DFT results

[HSE06 on r2SCAN geometries] amorphous indium gallium oxide with an atomic In:Ga ratio of 1:2, 24 In atoms, defect-free, quenched sample 5 (remark: such values missed their lab check, which had only other elements; a learned potential made the glass): mean size of the quadrupole coupling C_Q of ¹¹⁵In (over all) = 234 MHz, mean size of the quadrupole coupling C_Q of ¹¹⁵In (over the 15 bonded to 5 O) = 232 MHz, mean size of the quadrupole coupling C_Q of ¹¹⁵In (over the 9 bonded to 6 O) = 238 MHz